Calculated properties

cubic BaCaZnIn [No. 216] by PBEsol → stiffness matrix element C44 23.16 GPa, Drude ħω_p (rms average over x, y and z) 4.320 eV, ρ_0λ averaged over transport directions 13.67 10⁻¹⁶ Ω m², ν_H 0.272, longitudinal sound velocity v_l (polycrystalline) 3.278 km s⁻¹, polycrystalline transverse sound velocity 1.833 km s⁻¹
rhombohedral YInTe2 [No. 166] by SOGGA → stiffness matrix element C44 36.60 GPa, ν_H 0.215, longitudinal sound velocity v_l (polycrystalline) 3.245 km s⁻¹, polycrystalline transverse sound velocity 1.956 km s⁻¹, elastic-constant Debye temperature T_D 204.4 K